| Crystal | System | Method | Al(central)–O(leaving) Wiberg index |
|---|---|---|---|
| the intermediate in the aqueous cleavage of the Al-O bond of Al(OH)F(H2O)-OAl(OH)2(H2O) (a cluster model of Al2O3) by HF with H3O⁺ | 3 further explicit waters, etchant at 1 mol/L, its parts already together, a path on which the metal first binds the new group; at this point: with the bond whole and a new group other than water on the metal | ωB97M-V/SMD//B3LYP-D4 | 0.39 |